Task: estimate the DFT (LDA) result for chromium nitride (I4/mmm) (+0.75% shear, axes [110] and [001]).
Answer: magnetization M 0.00 Bohr magnetons per atom

Task: estimate the optB88-vdW result for MnFe2Pd3Ni6 (Pmm2) (biaxial ε_∥ = +1.6%, (001) plane).
Answer: magnetization M 1.19 Bohr magnetons per atom

Task: estimate the DFT (PBEsol) result for MnFe2Ni9 (P-3m1) (+3% uniaxial strain along [11-20], other dimensions held).
Answer: magnetization M 1.21 Bohr magnetons per atom

Q: What does PW91 give for MnPtPdNi (Pmmm) (+1.8% shear, axes [001] and [100])?
A: The magnetization M is 1.25 Bohr magnetons per atom.